Simulation summary

gaseous HfCl4(thf)⁺, doublet, cation of: tetrachloro(tetrahydrofuran)hafnium; ωB97X-D3(BJ); largest chlorine–hafnium–oxygen bond angle: 149 deg